{"compound": "rhombohedral Cu4Ni2Pt", "space_group": "No. 160", "system": "+1% uniaxial deformation along [0001]", "method": "PBE", "mean transverse strain ε_trans [%]": -0.228}
{"compound": "tetragonal TlYTe2", "space_group": "No. 140", "system": "same cell size and shape as ScTlTe2", "method": "PET-MAD-S 1.6 (machine-learned potential)", "elastic tensor component C11 [GPa]": 30.66, "elastic tensor component C12 [GPa]": 11.06, "elastic tensor component C13 [GPa]": 13.45, "elastic tensor component C33 [GPa]": 72.03, "elastic tensor component C44 [GPa]": -15.81}